First-principles data

Q: What does HSE give for a C-for-Al substitution in sapphire (aluminium oxide) (charge +2, spin 1/2, about C1 symmetry, nucleus: Al with 6 O at 1.83 to 1.97 Å, 1.86 Å from the atom with the most spin) (remark: the isotropic part lacks core polarization)?
A: The ²⁷Al isotropic hyperfine coupling constant is -26.1 MHz and the ²⁷Al anisotropic hyperfine constant b (A∥ = a + 2b) is 1.16 MHz.

Task: estimate the PBEsol on HSE06 geometries result for O on N's site next to a vacancy of N in wurtzite AlN (space group P63mc) (charge +1, spin 1/2, about Cs symmetry, nucleus: Al with 2 N at 1.88 Å and 1 O at 1.99 Å, with the most spin) (remark: the isotropic part lacks core polarization).
Answer: ²⁷Al isotropic hyperfine coupling constant 395 MHz and ²⁷Al anisotropic hyperfine constant b (A∥ = a + 2b) 18.4 MHz